DFT results

tetragonal strontium titanate in I4/mcm, no. 140, defect pair of Al on the Ti site and a vacant O site, charge +2, spin 1/2, on the O site with 4 Sr and 2 Ti at a mean 2.49 Å, about C1 symmetry, nucleus: O with 2 Ti at 1.93 to 2.00 Å and 3 Sr at 2.60 to 2.81 Å, 2.89 Å from the atom with the most spin, mean of 2 alike; hybrid DFT (HSE06) (remark: some of the distortion may be the host's own); net p spin on the atom (in its PAW sphere): 0.021 electrons
disilicon dinitride oxide in Cmc2_1, no. 36, defect pair of B on the Si site and an O-on-N antisite defect, charge -1, spin 1/2, about C1 symmetry, nucleus: O with 2 Si at 1.60 to 1.64 Å, 2.92 Å from the atom with the most spin; hybrid DFT (HSE06) (remark: this charge is never the stable one); net p spin on the atom (in its PAW sphere): 0.036 electrons
MgO in Fm-3m, B on Mg's site next to a vacancy of O, charge +2, spin 1/2, about Cs symmetry, nucleus: O with 6 Mg at 2.08 to 2.13 Å, 2.08 Å from the atom with the most spin, mean of 2 alike; hybrid DFT (HSE06); net p spin on the atom (in its PAW sphere): 0.015 electrons
baddeleyite (zirconia), defect pair of Ga on the Zr site and N on the O site, charge +1, spin 1/2, on the O site with 3 Zr at a mean 2.09 Å, about C1 symmetry, nucleus: O with 3 Zr at 2.11 to 2.22 Å, 2.73 Å from the atom with the most spin; hybrid DFT (HSE06) (remark: this charge is never the stable one); net p spin on the atom (in its PAW sphere): 0.017 electrons